First-principles data

CoNi4Cu5 in P-6m2 (biaxially strained by -2.25% in the (0001) plane, cell otherwise fixed) was studied in EAM (force field), where its energy relative to the unstrained cell equals 14.28 meV/atom and its mean in-plane stress, positive in tension equals -9.667 GPa.
Within SevenNet-l3i5 (machine-learned potential), GdGa2AlO6 in Cm is found to have a bulk modulus of 126 GPa.
Within RPBE, In2S2Se in P-3m1 is found to have a density of states within about 0.2 eV of the Fermi level of 0.329 states/eV per atom.
Within DFT-PBE, Li2TaNbO6 in R-3 (-1.5% biaxial strain in the (0001) plane) is found to have a volume of 11 Å³ per atom.